r2SCAN+rVV10 run on orthorhombic Cs2AgTaS4 in Fddd, #70 finished: RMS atomic displacement (Cs, a axis, 298 K) = 0.203 Å, rms displacement u_rms of Cs along [010] at T = 298 K = 0.181 Å, rms displacement of Cs along c at 298 K = 0.161 Å, RMS atomic displacement (Ag, a axis, 298 K) = 0.109 Å, rms displacement u_rms of Ag along [010] at T = 298 K = 0.186 Å, rms displacement of Ag along c at 298 K = 0.230 Å
DFT-r2SCAN run on CaGeO3 wollastonite in P-1, #2 finished: RMS atomic displacement (Ca, a axis, 298 K) = 0.084 Å, rms displacement u_rms of Ca along [010] at T = 298 K = 0.084 Å, rms displacement of Ca along c at 298 K = 0.087 Å, RMS atomic displacement (Ge, a axis, 298 K) = 0.075 Å, rms displacement u_rms of Ge along [010] at T = 298 K = 0.072 Å, rms displacement of Ge along c at 298 K = 0.075 Å